Computed values

Formula  Symmetry  System  Method  Remark  Result
beta-Ti3Au  Pm-3n  Pt substituting for Au, 1 in 8  WC  doubtful: it includes the strain energy of another functional's geometry  substitutional energy -1.14 eV
NbWMoS6  Cm  sheet, 1 layer  LDA  doubtful: it includes the strain energy of another functional's geometry  formation energy -1.04 eV/atom
Ga2AlN2As  P3m1, trigonal  O_N (next to 4 Ga), site fraction 1/8  PBE+D3(BJ)  -  density of states N(E) averaged over approximately EF ± 0.4 eV 0.180 states/eV per atom
MnP-type PdGe  Pnma  (010) surface, 5.3 Å film  r2SCAN  -  average nearest-neighbor distance ⟨dNN⟩ 2.468 Å; separation of the film's two opposite outermost atomic planes 3.344 Å; smallest interatomic separation 2.466 Å
RhPt(110) surface  P4/mmm, tetragonal  d_slab = 9.6 Å  PBE  -  E_vac − EF 5.43 eV
NbWSe3Te  P3m1, trigonal  neutral V_Se (site 1 of 3), pure-element reservoirs, 24-atom supercell  SevenNet-0 (machine-learned potential)  doubtful: it includes the strain energy of another functional's geometry  ΔEf 2.06 eV
willemite-II Si3N4  I-43d, cubic  Se_N, site fraction 1/16  PBE  doubtful  total spin magnetic moment of the cell 0.125 Bohr magnetons; largest atomic spin magnetic moment 0.005 Bohr magnetons
C49-TiSi2(001) surface  -  d_slab = 8.9 Å  rVV10  doubtful: it includes the strain energy of another functional's geometry  surface energy per unit area 1.66 J/m^2